DFT (r2SCAN) gives an O atom (bonded to 2 Ga and 1 Zn; 3.35 Å from the defect) at interstitial H (charge -1; as H on metal; nearest metals Ga at 1.6 Å, Ga at 2.0 Å, Ga at 2.8 Å, Zn at 3.3 Å and In at 3.4 Å) in low-density non-crystalline InGaZnO4 (mass density 4.75 g/cm³) (remark: not checked against measurements; a learned potential made the glass; usually not the lowest form at this charge; without the cell's charged background, about 0.2 eV higher per unit of positive charge; with the core hole its sign may differ) an initial-state O 1s binding energy relative to the average for oxygen in the defect-free film of 0.11 eV and a change in the atom's initial-state O 1s binding energy on introducing the defect of 0.02 eV.
LAK + Boltzmann transport with a constant mean free path predicts that L12 TaRh3 [#221] (r2SCAN structure) (remark: the same calculation in r2SCAN missed its lab check) has a 1/(e·abs(mean R_H)) at 295 K of 6.09 ×10²² cm⁻³ and a Hall mobility per nm of mean free path at 295 K of 1.00 cm²/(V s).
PBE0-D3(BJ)//ωB97X-D3(BJ) predicts that the gas-phase reaction e + CuCl(NH2) → NH2⁺ + CuCl + 2e (remark: not checked against measurements; the double hybrid and the other functionals disagree) has a reaction threshold energy from thermochemistry at 0 K of 13.52 eV.
hybrid DFT (HSE06) predicts that N_O+F near the a-SiO2/a-InGaZnO4 interface (model 2) (6.4 Å into the amorphous InGaZnO4 from interface 1) (remark: one site in one model; a nearby site is lower; a lower state of another sort isn't counted; includes a wider rearrangement of the stack; an unsure charge correction; this method missed its lab check) has a thermodynamic charge-state transition energy (+4/+3) measured from the valence band top of amorphous InGaZnO4 of 1.22 eV.
DFT (r2SCAN) gives an O atom (bonded to 2 In, 1 Ga and 1 Zn at 1.88 to 2.34 Å) in amorphous phase of In-Ga-Zn-O with 1:1:4 cation stoichiometry (defect-free, quenched sample 4) (remark: such values missed their lab check; a learned potential made the glass) a C_Q(¹⁷O) of 2.84 MHz and a quadrupolar asymmetry of 0.67.
transition-state theory on r2SCAN+rVV10 gives the reaction O-H* + Zr(NMe2)4 → O-Zr(NMe2)3* + HNMe2 (Zr(NMe2)4 = tetrakis(dimethylamido)zirconium) at a full inhibitor layer of bis(dimethylamino)dimethylsilane (bound by SiMe2(NMe2)2 + H* → SiC4H12N* + C2H7N; 2.1 per nm²), less one molecule per cell, on amorphous SiO2 with 4.1 OH per nm² (1.45 nm² cell, gas at 10 Pa) (remark: not checked against measurements; an upper limit; one patch of a glass that a learned potential made; the reference layer relaxed to a lower form; the slab has a lower form; with estimated vibrations) an Arrhenius activation energy for desorption of the gaseous product at 250 °C of 0.60 eV, a base-10 logarithm of the Arrhenius A factor for release of the gaseous product from the surface, in s⁻¹, at 250 °C of 17.4, a 250 °C desorption rate constant of the gaseous product, as log10(k/s⁻¹) of 11.6 and a log10 of the reaction probability at 250 °C of 0.0.
r2SCAN+rVV10 gives antipolar o-Hf0.5Zr0.5O2 (Pbca) with 6.25% Al cation substitution compensated by 1.56% vacancies on the O sublattice (clamped to the polar phase's (111) plane at -1% biaxial strain, in its own lowest orientation, one quasi-random Hf15Zr15Al2O63 cell) a mean q_B(Al) of 2.59 e, a mean q_B(Hf) of 2.73 e, a mean q_B(Zr) of 2.68 e and a mean q_B(O) of -1.37 e.
DFT (r2SCAN) gives an O atom (bonded to 1 In and 3 Ga; 3.58 Å from the defect) at an O vacancy (charge 0; the missing O was bonded to 1 In and 2 Ga; nearest metals Ga at 1.6 Å, Ga at 1.7 Å, In at 2.2 Å, In at 3.3 Å and Ga at 3.5 Å) in a-InGaO (In:Ga = 1:2) (remark: such values missed their lab check; a learned potential made the glass) a C_Q(¹⁷O) of 4.82 MHz and a quadrupolar asymmetry of 0.13.
LAK + Landauer transport gives the C-decorated Σ5(001) twist GB in fcc-Rh (interstitial, 1.38 solute atoms per nm²) (remark: the same calculation in r2SCAN missed its lab check on pure metals' clean boundaries; may not be converged) a solute-induced increase in specific grain boundary resistance of 0.031 fΩ m², a resistance–area product (RA) of 0.406 fΩ m², an average reflection probability R of 49.4 % and a Landauer–Büttiker conductance per unit area of 1.215 ×10¹⁵ S/m².
r2SCAN+rVV10 gives the previously adsorbate-free (100) face of MgO loaded with 8.5 HCl per square nanometer (1.41 nm² cell) (remark: a rebuilt layer, which a real surface needn't reach) an E_VBM − E_vac for the upper half of the slab of -7.62 eV and a lowest unoccupied eigenvalue of the upper half of the slab, aligned to the vacuum level of -2.48 eV.
r2SCAN+rVV10 predicts that the reaction C (second layer) + Si (top layer) → C (top layer) + Si (second layer) (direct exchange between the top two layers; the two bonded atoms swap places directly, with no adatom or vacancy to help) on Cl/Si(001)-(2×1) with ε∥ = +1.5% (2.44 nm² cell) has a ΔE_ZPE of activation of -0.02 eV and a ΔZPE of reaction of 0.00 eV.
r2SCAN+rVV10 gives W6 cluster on W(110) (lowest heaped or upright form) a minimum intra-cluster W-W bond length of 2.41 Å, a nearest-neighbour distance to surface W of 2.47 Å, a cluster net charge from Bader analysis of -0.29 e, a Σm_Hirshfeld over the cluster atoms (spin only) of 0.0 μ_B and a cluster–support adhesion energy, E_adh (gas-phase cluster fixed in the adsorbed geometry as reference, positive for binding) of 24.01 eV.